[r2SCAN+rVV10] Rb2Na2BaP2 (R-3m, #166): calculated Kane energy of the transition across the least direct gap = 1.58 eV
[r2SCAN+rVV10] GaAl2AsS3 (Cm, #8): calculated Kane energy of the transition across the least direct gap = 0.00 eV
[PBE] dipotassium ditelluride (KTe) (P63/mmc, #194), gap: HSE06, wavelength: 589, thickness: 500: calculated Kane energy of the transition across the least direct gap = 0.84 eV
[r2SCAN+rVV10] In2ZrBr3Cl3 (R3, #146): calculated Kane energy of the transition across the least direct gap = 0.23 eV
[r2SCAN+D4] LiLuC (F-43m, #216): calculated Kane energy of the transition across the least direct gap = 0.88 eV, calculated height of the onset of absorption above the band gap = 0.00 eV
[r2SCAN] La2TiO3S2 (Cm, #8): calculated Kane energy of the transition across the least direct gap = 0.26 eV
[r2SCAN+rVV10] AgInI2 (I4/mcm, #140): calculated Kane energy of the transition across the least direct gap = 0.00 eV, calculated height of the onset of absorption above the band gap = 1.24 eV
[r2SCAN] Rb4MgMoN4 (I222): calculated Kane energy of the transition across the least direct gap = 1.08 eV